Sc<sub>2</sub>InAlN<sub>4</sub> (space group Cmmm, orthorhombic); PET-OMat-S (machine-learned potential); B<sub>0</sub>: 193 GPa
rock-salt SrSe (space group Fm-3m); PBEsol; B<sub>0</sub>: 45 GPa; vs expt.: bulk modulus = 46.7 GPa (298 K, isothermal)